First-principles data

Within r2SCAN+rVV10, the reaction O-H* + (O)2AlEt* → (O)3Al* + C2H6 (later ligand exchange; following O-H* + AlEt3 → O-AlEt2* + C2H6 and then O-H* + O-AlEt2* → (O)2AlEt* + C2H6; the grafted Al is bonded to two O and one OH of the surface) on hydroxyl-terminated α-Al2O3(0001), 15.3 bridging OH per nm² (1.37 nm² supercell) is found to have a d(H–C) at the TS (bond formed) of 1.47 Å, a TS bond length of the O–H bond that is cleaved of 1.22 Å, a TS bond length of the Al–C bond that is cleaved of 2.13 Å and a lower bound on the imaginary mode frequency at the first-order saddle point of 1282 1/cm.
The reaction O-H* + VCp2 → O-V(C5H5)* + CpH (first ligand exchange) on hydroxylated α-cristobalite SiO2(101) with 4.9 single silanols per nm² (1.63 nm² supercell) was studied in r2SCAN+rVV10, where its d(H–C) at the TS (bond formed) equals 1.39 Å, its d(V–O) at the TS (bond formed) equals 2.08 Å, its TS bond length of the O–H bond that is cleaved equals 1.24 Å, its length of the shortest of 5 scissile V–C bonds in the TS geometry equals 2.30 Å, its TS bond length r(V–C), longest of 5 bonds broken in the reaction equals 2.96 Å and its lower bound on the imaginary mode frequency at the first-order saddle point equals 1166 1/cm.
The reaction AsH2C(CH3)3(g) + CH3* → AsHC(CH3)3* + CH4(g) (exchange with a surface group; the molecule's H atom bonds to the surface group's C atom, and the rest of the molecule stays on the surface) at a surface Ga atom at the trench's edge on otherwise bare β2(2×4)-reconstructed GaAs(001) surface (next to an H-covered As atom, in-plane cell area 2.55 nm²) was studied in r2SCAN+rVV10, where its d(H–C) at the TS (bond formed) equals 1.40 Å, its TS bond length of the As–H bond that is cleaved equals 1.89 Å, its TS bond length of the Ga–C bond that is cleaved equals 2.18 Å and its lower bound on the imaginary mode frequency at the first-order saddle point equals 1155 1/cm.